Calculations on a shorted capacitor of polar (Pca21) Hf0.5Zr0.5O2 (001) between Mo(110) electrodes (8 cation planes thick, ordered alloy, bcc Mo strained to fit the film, abrupt single-domain model, polarization counted from cubic fluorite, with Sr in place of all the outermost cations and 1 O removed for each outermost cation at its top interface, polarized toward the top interface, planes counted from the interface that the polarization points away from) with r2SCAN+rVV10 (remark: not checked against measurements; the film became distorted at an interface) yield an average Bader charge of the cations in cation plane 7 of 2.61 e and an average Bader charge of the cations in cation plane 8 of 1.52 e.